First-principles data

formula  symmetry  method  volumetric mass density [g cm⁻³]  energy relative to the most stable decomposition products [meV atom⁻¹]  atomisation energy per atom [eV/atom]
Ga4SnAs2Se  I-42m  r2SCAN+rVV10  5.32  58  3.38